At the r2SCAN molecular dynamics level, the recoil ejection of S from the surface of monolayer of MoS2, then modified (S replaced by 2 O: 2.9 per nm²) (S sitting 2.17 Å below the top atom, 4-fold coordinated to substrate Mo, one run after a 7.75 eV kick straight out along the normal, lateral cell area 1.40 nm², 0 K) shows a magnetisation integrated within the S's atomic spheres at t = 8.1 fs of 0.01 μB, a magnetisation integrated within the S's atomic spheres at t = 17.57 fs of 0.02 μB, a magnetisation integrated within the S's atomic spheres at t = 27.66 fs of 0.30 μB, a magnetisation integrated within the S's atomic spheres at t = 43.21 fs of 0.81 μB, a magnetisation integrated within the S's atomic spheres at t = 61.12 fs of 0.99 μB and a magnetisation integrated within the S's atomic spheres at t = 82.12 fs of 1.10 μB.